DFT results

Co₂Y [P6/mmm, no. 191] / r²SCAN / density of states at the Fermi level 0.26 per eV per atom
Pd₃V [P6₃/mmc, no. 194] / r²SCAN / density of states at the Fermi level 0.72 per eV per atom